DFT results

silicon carbide (SiC) (space group P6<sub>3</sub>mc), C interstitial at the Si-core 90° basal Shockley partial dislocation, 4H polytype, Burgers vector 1/3⟨1-100⟩, line along ⟨11-20⟩, glide plane (0001), core structure: glide set, with the single-period reconstruction, one defect per 12.3 Å of line; HSE06 on r²SCAN geometries (remark: not checked against measurements); transition level above the bulk valence band (+1/0, in the bulk): 1.52 eV; transition level above the bulk valence band (0/-1, in the bulk): 2.58 eV; transition level above the bulk valence band (-1/-2, in the bulk): 2.69 eV